{"compound": "a-In–Ga–Zn–O with cation ratio In:Ga:Zn = 1:3:6", "system": "Ga atom (bonded to 5 O; 3.53 Å from the defect) at an O vacancy holding one H (charge -1; as H on metal; the missing O was bonded to 1 In, 1 Ga and 2 Zn; nearest metals Zn at 1.5 Å, Ga at 1.7 Å, Zn at 2.0 Å, In at 2.6 Å and Ga at 3.5 Å)", "method": "r²SCAN", "remark": "such values missed their lab check; a learned potential made the glass; metals trap two of the electrons, and in HSE06 such forms are almost never as stable as charge +1", "quadrupole coupling C_Q of ⁷¹Ga [MHz]": 25.5, "field-gradient asymmetry η": 0.69}
{"compound": "single S atom on free-standing graphene with a six-atom, one-ring hole whose 6 edge atoms are each terminated by one H", "method": "RPBE-D3(0) on r2SCAN+rVV10 geometries", "remark": "barely checked against measurements; a lower state that displaces an atom of the sheet isn't counted", "binding energy (at its deepest site, against the free atom, positive if bound) [eV]": 1.51, "energy relative to an adatom on the pristine sheet (at its deepest site) [eV]": -0.90}